First-principles data

1. willemite-II Si3N4 [I-43d], +3% biaxial strain in the (001) plane: DFT (PBEsol) (remark: doubtful) hole effective mass m_h* harmonically averaged over directions 1.355 m_0
2. tetragonal MgSn3O4 [P4mm]: PBE+D3(BJ) hole effective mass m_h* harmonically averaged over directions 1.079 m_0
3. BAl7N8 [P3m1]: MS2 hole effective mass m_h* harmonically averaged over directions 0.860 m_0
4. tetragonal BaPbTiO4 [I4mm]: DFT (PBEsol) hole effective mass m_h* harmonically averaged over directions 0.741 m_0
5. PtZrTiS6, sheet, under an in-plane biaxial strain of +3%: RPBE hole effective mass m_h* harmonically averaged over directions 0.466 m_0
6. trigonal SrMg2Bi2 [P-3m1]: DFT (PBEsol) hole effective mass m_h* harmonically averaged over directions 0.092 m_0
7. SrIn2S4 [Cccm], +4.5% shear strain between [010] and [100]: PW91 hole effective mass m_h* harmonically averaged over directions 0.875 m_0
8. rhombohedral Sn2BiTaO6 [R-3]: DFT-LDA hole effective mass m_h* harmonically averaged over directions 0.564 m_0
9. tetragonal SrPbTi2O6 [P4/mmm], (001) in-plane biaxial strain of -1%: vdW-DF-cx (remark: doubtful) hole effective mass m_h* harmonically averaged over directions 1.408 m_0
10. monoclinic WMoS2Se2 [Cm], uniaxial strain ε = +2.4% along [001]: DFT (PBE) hole effective mass m_h* harmonically averaged over directions 0.693 m_0
11. MgZn5O6 [P3m1]: DFT (PBEsol) hole effective mass m_h* harmonically averaged over directions 0.577 m_0
12. orthorhombic ScGe2TaO6 [Pmm2]: DFT (PBEsol) hole effective mass m_h* harmonically averaged over directions 0.638 m_0
13. monoclinic Pb3ZrTi2O9 [Pm]: PBE+U (remark: doubtful) hole effective mass m_h* harmonically averaged over directions 0.600 m_0
14. monoclinic Pb3ZrSn2O9 [Cm]: r2SCAN meta-GGA (remark: doubtful) hole effective mass m_h* harmonically averaged over directions 0.987 m_0
15. akimotoite (magnesium metasilicate), at 2.5 gigapascals: PBE+D3 (remark: doubtful) hole effective mass m_h* harmonically averaged over directions 2.388 m_0
16. CdAs2 [Pna21]: DFT (PBE) (remark: doubtful) hole effective mass m_h* harmonically averaged over directions 0.594 m_0; vs experimental value: CdAs2 (tetragonal, I4122): hole mass 0.094 m_e (single crystal, longitudinal, cyclotron resonance)